SrMg2Ir4Si4 (I-42m), Ge substituting for Si, 1 in 12 by DFT-HSE06 -> DOS near E$_F$ (about ±0.4 eV) 0.322 states/eV per atom
Ga2PSb (C2/m) by SG4 -> DOS near E$_F$ (about ±0.4 eV) 0.403 states/eV per atom
AgCu$_7$ (Fmmm), $\mathrm{Zn_{Ag}}$, substitution level 1/4 by DFT-PBEsol -> DOS near E$_F$ (about ±0.4 eV) 0.298 states/eV per atom
MgPt2In (P4/mmm), Ag substituting for Pt, 1 in 16 by optB88-vdW -> DOS near E$_F$ (about ±0.4 eV) 0.348 states/eV per atom